First-principles data

Task: estimate the LAK on r2SCAN geometries result for an O atom (bonded to 3 In and 1 Ga; 3.49 Å from the defect) at an O vacancy (charge 0; the missing O was bonded to 3 In and 1 Ga; nearest metals In at 1.5 Å, Ga at 1.8 Å, In at 2.6 Å, In at 2.7 Å and Ga at 3.2 Å) in InGaZnO₄ (amorphous, low density, 5.53 g/cm³) (remark: such values missed their lab check; a learned potential made the glass; includes a lasting rearrangement of the glass).
Answer: electric quadrupole coupling constant C_Q of the O-17 nucleus -2.34 MHz